HSE06 predicts that interstitial H in Sc4SeS5 [C2/m] has a transition level above valence band (+1/0) of 0.97 eV and a transition level below conduction band (+1/0) of 0.02 eV.
r2SCAN+rVV10 predicts that AlBiCl6 [P21/c, #14] has a nearest neighbours (Al–Cl) of 2.15 Å and a nearest neighbours (Bi–Cl) of 2.43 Å.
r2SCAN gives a N atom occupying an O lattice site adjacent to a Ta atom occupying a Hf lattice site in monoclinic hafnia [P21/c, #14] a metastable transition level above valence band (+4/+3) of -0.06 eV, a metastable transition level above valence band (+3/+2) of 0.79 eV, a metastable transition level above valence band (+2/+1) of 0.54 eV and a metastable transition level above valence band (+1/0) of 0.56 eV.
r2SCAN+U predicts that VMnF5(001) surface [C2/c, #15] (terminated by half a plane of MnF, with F beneath) has an outer atoms move out from slab middle (F) of -0.07 Å and an outer atoms move out from slab middle (Mn) of -1.09 Å.